Computed values

CGe₂Si₅ (space group P3m1) by PBEsol -> electronic density of states near the Fermi level (within about 0.4 eV) 0.107 states/eV per atom
G-phase Al₁₆Co₇Ti₆ by LDA (VWN) -> electronic density of states near the Fermi level (within about 0.4 eV) 0.755 states/eV per atom
Pt₂SiY (space group Pnma), Al dopant on a Si site, 1 in 8 by MS0 -> electronic density of states near the Fermi level (within about 0.4 eV) 0.362 states/eV per atom
Cu₂Hf (space group I4/mmm) by LDA -> electronic density of states near the Fermi level (within about 0.4 eV) 0.439 states/eV per atom
D019 SnTi₃, Ga dopant on a Sn site, 1 in 6 by PBEsol -> electronic density of states near the Fermi level (within about 0.4 eV) 1.160 states/eV per atom
Au₈Ir (space group I4/mmm), Cu dopant on an Au site (next to 11 Au and 1 Ir), 12.5% Cu by PBEsol -> electronic density of states near the Fermi level (within about 0.4 eV) 0.536 states/eV per atom
Mn5Si3-type Si₃Y₅ by r2SCAN -> electronic density of states near the Fermi level (within about 0.4 eV) 0.558 states/eV per atom
OSc₆Sn₂ (space group P3̄m1), neutral antisite Sc on the Sn sublattice, 27-atom cell by HSE06 -> electronic density of states near the Fermi level (within about 0.4 eV) 0.746 states/eV per atom
GaSn₂Y₆ (space group P6̄2m), neutral vacancy on the Sn sublattice, 27-atom cell by PBEsol -> electronic density of states near the Fermi level (within about 0.4 eV) 1.423 states/eV per atom
Cu₃La₂NiSi₄ (space group P4̄m2) by HISS -> electronic density of states near the Fermi level (within about 0.4 eV) 0.260 states/eV per atom
Al₃Ge₂La (space group P6₃/mmc), Cd dopant on an Al site (7-fold site), 1 in 18 by HSE06 -> electronic density of states near the Fermi level (within about 0.4 eV) 0.374 states/eV per atom
Se₄TiZr (space group P2/m), Ta dopant on a Zr site, 1 in 4 by vdW-DF2 -> electronic density of states near the Fermi level (within about 0.4 eV) 0.534 states/eV per atom